Calculations on the reaction Si-N + H2O → Si-OH + H-N of one molecule with one Si-N bond in amorphous SiBCN network in which 8% of the atoms are hydrogen (simulation cell Si$_{28}$B$_{24}$N$_{54}$C$_{8}$H$_{10}$) (at one 1.81 Å bond picked for a low product, with the attacked Si bonded to 4 N, and the leaving N to 2 B and 1 Si at angles of 98° and 110° to the bond) with r²SCAN+rVV10 (remark: this method missed its lab check on reaction energies; the glass is a bond-switching model; this glass's gap and easiest reactions may be those of defects; the molecule splits at another bond first) yield a ΔG$_{rxn}$ (25 °C, each gas at 1 bar) of -2.67 eV, a ΔG$_{rxn}$ (400 °C, each gas at 1 bar) of -2.05 eV and a ΔG$_{rxn}$ (900 °C, each gas at 1 bar) of -1.27 eV.